At the DFT-r2SCAN level, a (110)-oriented fcc cobalt surface (top layer Co, then Co) shows an outward displacement of the outermost Co atoms relative to the slab centre of -0.16 Å.
At the DFT-r2SCAN level, a neutral vacancy on the iridium sublattice in ZrIrSn in P-62c (Wyckoff position 2b (0, 0, 0.25), in the Ir-rich limit) shows a formation enthalpy of 2.09 eV.
According to DFT-r2SCAN, a dilute Cu impurity in β-nickel monoaluminide (remark: it replaces Ni) has a dissolution energy at saturation of 0.03 eV and a ΔV on adding the solute of 2.0 Å³ per solute atom.
According to r²SCAN with HSE06 band edges, C on N's site in Ba2ZnN2 in I4/mmm (in the growth that favours it most) has a defect formation energy at mid-gap of 3.46 eV.
According to DFT-r2SCAN, a (100)-oriented YGa6 surface in P4/nbm (top layer half a layer of YGa2, then 2 Ga) has a WF of 4.08 eV.
At the DFT-r2SCAN level, a (001)-oriented BaLu2O4 surface in Pnma (top layer O, then BaO) shows an E_SS − E_V (filled surface states) of 0.25 eV, a depth of empty surface states below the conduction band minimum of 0.40 eV and a direction-averaged surface stress (tensile positive) of 0.0 N/m.
At the DFT-HSE06 level, oxygen incorporated on the arsenic sublattice in cadmium diarsenide in I4122 (remark: further charges may be stable) shows a (+/0) thermodynamic transition level above the valence band edge of 0.93 eV and a (+/0) thermodynamic transition level below the conduction band edge of 0.00 eV.
According to r²SCAN+rVV10, a chemically disordered alloy of Cu2Cd0.4Zn0.6GeTe4 in I-42m has a ΔE_f of -0.20 eV atom⁻¹.
At the DFT-r2SCAN level, a (100)-oriented Y5MgCu4 surface in P4/mmm (top layer MgCu4, then 5 Y) shows a WF of 4.11 eV.
According to DFT-HSE06, yttrium incorporated on the aluminum sublattice complexed with nitrogen incorporated on the oxygen sublattice in corundum (aluminum oxide) (remark: N_O–Y_Al(+4) may not be converged; the host may rearrange around N_O–Y_Al(+4)) has a magnetic moment (q = +4) of 1 Bohr magnetons.
According to DFT-HSE06, a (001)-oriented BiZrO4 surface in P-1 (top layer O, then BiO, from the bulk band edges) has a valence band maximum below the vacuum level of 6.71 eV.
At the r²SCAN with HSE06 band edges level, Zn vacancy in Zn3BeO4 in Pmn21 (site 2a at 0 0.15 0) shows an unpaired-spin count for q = +2 of 2, an unpaired-spin count for q = -1 of 1 and an unpaired-spin count for q = -2 of 0.00.
At the DFT-r2SCAN level, a (010)-oriented Mg2TaN3 surface in Cmc21 (top layer Mg2TaN3, then Mg2TaN3) shows an outward displacement of the outermost N atoms relative to the slab centre of -0.08 Å, an outward displacement of the outermost Ta atoms relative to the slab centre of 0.06 Å and an outward displacement of the outermost Mg atoms relative to the slab centre of -0.29 Å.
According to DFT-r2SCAN, a (011)-oriented Ca12Zn5In surface in Immm (top layer half a layer of In, then Ca) has a direction-averaged surface stress (tensile positive) of 0.1 N/m.
At the DFT-r2SCAN level, a (311)-oriented AlTa7N8 surface in Fm-3m (top layer 2 N (out of 3 N), then AlTa (out of AlTa3) and 3 N) shows a WF of 4.05 eV.
According to DFT-r2SCAN, a (211)-oriented A-site-ordered perovskite AgCu3V4O12 surface (top layer O, then O) has a mean specific surface energy of 0.78 J m⁻² and an azimuthally averaged mean surface stress (tensile > 0) of 0.1 N/m.